First-principles data

2H-vanadium ditelluride, sheet, 1L nanosheet; rev-vdW-DF2; VBM depth below vacuum: 5.25 eV
(0001) ScInO3 surface (space group R-3, No. 148), film 19.2 angstroms in thickness; PBEsol; VBM depth below vacuum: 6.28 eV
(010) HfSnO4 surface (space group Cmmm, No. 65), film 6.9 angstroms in thickness; HSE06; VBM depth below vacuum: 8.77 eV
Hg2PI (space group R3m, No. 160), sheet, thickness of 2 layers; vdW-DF-cx (remark: doubtful: the k-points may have missed a band edge, or a crossing of bands); VBM depth below vacuum: 3.61 eV
cesium chloride (CsCl) (space group Pm-3m, No. 221), (110) surface plane, film 11.2 angstroms in thickness; PBE; VBM depth below vacuum: 5.43 eV [measured: CsCl (Pm-3m): ionisation energy 7.71 eV (photoelectric threshold)]
Pb3S2Se (space group I4/mmm), (110) surface, 9.0 Å film; LDA; VBM depth below vacuum: 4.68 eV
(001) MgHf2O5 surface (space group Cmcm, No. 63), film 15.5 angstroms in thickness; HSE06@PBE; VBM depth below vacuum: 6.66 eV
(010) ordered CdS0.5Se0.25Te0.25 surface (space group Cm, No. 8), film 6.4 angstroms in thickness; PBEsol; VBM depth below vacuum: 5.73 eV
molybdenum disulphide (MoS2), neutral S-on-Mo antisite defect (S_Mo) in a sheet, +1.5% in-plane biaxial strain, 36-atom supercell; HSE06@PBE; VBM depth below vacuum: 5.63 eV
(100) ordered Ga0.5Al0.5N surface (space group Pmn2_1, No. 31), film 7.9 angstroms in thickness; HSE06@PBE; VBM depth below vacuum: 6.60 eV
In5P4Sb (space group R3m), (11-20) surface, 4.2 Å film; PBEsol; VBM depth below vacuum: 5.26 eV
Al5P3As2 (space group R3m), (11-20) surface, 5.9 Å film; PBE; VBM depth below vacuum: 5.46 eV
gallium(II) sulfide (GaS), sheet; PW91; VBM depth below vacuum: 6.32 eV
(11-20) PbAl2HfO6 surface (space group P-3m1, No. 164), film 5.2 angstroms in thickness; LDA; VBM depth below vacuum: 5.07 eV
lithium gallium sulfide (LiGaS2) (space group P3m1, No. 156), (11-20) surface plane, film 15.2 angstroms in thickness; PBE; VBM depth below vacuum: 5.78 eV
(10-10) w-indium(III) nitride surface, film 12.3 angstroms in thickness; r2SCAN+rVV10; VBM depth below vacuum: 5.28 eV
(100) beta-InGaO3 surface, film 6.4 angstroms in thickness; PBE; VBM depth below vacuum: 6.74 eV
monteponite (cadmium(II) oxide), (001) surface plane, film 21.5 angstroms in thickness; r2SCAN; VBM depth below vacuum: 5.02 eV
GaAlO3, (100) film, about 12 Å thick (on the ordered crystal's own axes), with In for the outermost Al; revPBE; VBM depth below vacuum: 6.47 eV
TlGa3Ge4Te4 (space group Cm, No. 8), sheet, 1L nanosheet; PBE0+D3(BJ) (remark: doubtful); VBM depth below vacuum: 5.60 eV
InS (space group C2/m), sheet, 5 layers; HSE03; VBM depth below vacuum: 5.96 eV
(11-20) ordered Hg0.5Zn0.5O surface (space group P3m1, No. 156), film 6.8 angstroms in thickness; PBE; VBM depth below vacuum: 6.18 eV
(100) matlockite-type PbFBr surface, film 4.1 angstroms in thickness; PBEsol; VBM depth below vacuum: 6.84 eV
SnGeO4 (space group P21/c), (001) surface, 9.8 Å film; PBE+D3(BJ); VBM depth below vacuum: 7.50 eV